Calculated properties

When an ordered monolayer of the thiol C7H8S (R-SH → RS* + ½ H2, R = benzyl) on unmodified copper (111) is calculated with rev-vdW-DF2 (remark: this kind of calculation missed its lab check; without the metal adatoms that real thiolates bind), the packing density with the lowest energy per molecule among 3.64, 4.55 and 5.21 is 4.55 molecules/nm².

When an ordered monolayer of the carboxylic acid C3H6O2 (R-COOH → RCOO* + ½ H2, R = ethyl) on bare TiN(100) is calculated with rev-vdW-DF2 (remark: this kind of calculation missed its lab check), the packing density with the lowest energy per molecule among 3.2, 3.74 and 4.48 is 4.48 molecules/nm².

We ran optB88-vdW on rev-vdW-DF2 geometries on an ordered monolayer of the sulfonic acid C4H10O3S (R-SO3H → RSO3* + H*, R = butyl, H* on a surface anion) on bare α-Al2O3(0001) (remark: this kind of calculation missed its lab check) and found that its packing density with the lowest energy per molecule among 2.56, 3.41 and 5.11 is 2.56 molecules/nm².

When an ordered monolayer of the carboxylic acid C13H26O2 (R-COOH → RCOO* + H*, R = dodecyl, H* on a surface anion) on pristine m-WO3(001) is calculated with BEEF-vdW on rev-vdW-DF2 geometries (remark: this kind of calculation missed its lab check; at one density or more, protons moved, so the layer isn't quite the equation's product), the grafting density σ with the lower energy per molecule (tested at 1.84 and 3.69) is 3.69 molecules/nm².

When an ordered monolayer of the sulfonic acid C6H6O3S (R-SO3H → RSO3* + H*, R = phenyl, H* on a surface anion) on bare (111) surface of Cu2O is calculated with r2SCAN+rVV10 on rev-vdW-DF2 geometries (remark: this kind of calculation missed its lab check; a non-stoichiometric surface may be more stable; at one density or more, not every molecule is bonded to the surface; at one density or more, protons moved, so the layer isn't quite the equation's product; at one density or more, includes a rearrangement of the surface), the grafting density σ with the lower energy per molecule (tested at 3.23 and 4.84) is 3.23 molecules/nm².

We ran BEEF-vdW on rev-vdW-DF2 geometries on an ordered monolayer of the amine C4H11N (R-NH2 → RNH2*, R = butyl) on pristine m-HfO2(001) (remark: this kind of calculation missed its lab check; at one density or more, includes a rearrangement of the surface) and found that its grafting density σ with the lower energy per molecule (tested at 2.53 and 3.79) is 2.53 molecules/nm².

We ran rev-vdW-DF2 on an ordered monolayer of the carboxylic acid C9H18O2 (R-COOH → RCOO* + ½ H2, R = octyl) on unmodified ruthenium (0001) (remark: this kind of calculation missed its lab check) and found that its packing density with the lowest energy per molecule among 3.97, 4.54 and 5.29 is 4.54 molecules/nm².

We ran optB88-vdW on rev-vdW-DF2 geometries on an ordered monolayer of the thiol C6HF5S (R-SH → RS* + ½ H2, R = pentafluorophenyl) on unmodified gold (111) (remark: this kind of calculation missed its lab check; without the metal adatoms that real thiolates bind; without the herringbone reconstruction) and found that its packing density with the lowest energy per molecule among 2.75, 3.43 and 3.92 is 3.43 molecules/nm².

We ran BEEF-vdW on rev-vdW-DF2 geometries on an ordered monolayer of the thiol C4H10S (R-SH → RS* + ½ H2, R = butyl) on unmodified molybdenum (110) (remark: this kind of calculation missed its lab check) and found that its packing density with the lowest energy per molecule among 3.58, 4.09 and 4.77 is 3.58 molecules/nm².

When an ordered monolayer of the thiol C6H6S (R-SH → RS* + ½ H2, R = phenyl) on bare W(110) is calculated with r2SCAN+rVV10 on rev-vdW-DF2 geometries (remark: this kind of calculation missed its lab check), the packing density with the lowest energy per molecule among 3.54, 4.04 and 4.72 is 3.54 molecules/nm².

We ran r2SCAN+rVV10 on rev-vdW-DF2 geometries on an ordered monolayer of the carboxylic acid C5H10O2 (R-COOH → RCOO* + ½ H2, R = butyl) on unmodified cobalt (0001) (remark: this kind of calculation missed its lab check) and found that its packing density with the lowest energy per molecule among 3.81, 4.76 and 5.44 is 4.76 molecules/nm².

We ran BEEF-vdW on rev-vdW-DF2 geometries on an ordered monolayer of the thiol C12H23F3S (R-SH → RS* + H*, R = 12,12,12-trifluorododecyl, H* on a surface anion) on clean (101) facet of anatase-phase TiO2 (remark: this kind of calculation missed its lab check; at one density or more, protons moved, so the layer isn't quite the equation's product) and found that its packing density with the lowest energy per molecule among 2.58, 3.45 and 3.88 is 2.58 molecules/nm².

We ran optB88-vdW on rev-vdW-DF2 geometries on an ordered monolayer of the carboxylic acid C3H6O2 (R-COOH → RCOO* + H*, R = ethyl, H* on a surface anion) on pristine m-ZrO2(-111) (remark: this kind of calculation missed its lab check) and found that its grafting density σ with the lower energy per molecule (tested at 2.25 and 4.51) is 2.25 molecules/nm².

We ran rev-vdW-DF2 on an ordered monolayer of the aminosilane C16H21NSi (O-H* + R-SiMe2(NMe2) → O-SiMe2R* + HNMe2, R = biphenyl-4-yl) on α-quartz SiO2(0001) slab with a geminal hydroxyl coverage of 9.7 OH/nm² (remark: this kind of calculation missed its lab check; at one density or more, includes a rearrangement of the surface) and found that its packing density with the lowest energy per molecule among 1.95, 2.44 and 3.25 is 1.95 molecules/nm².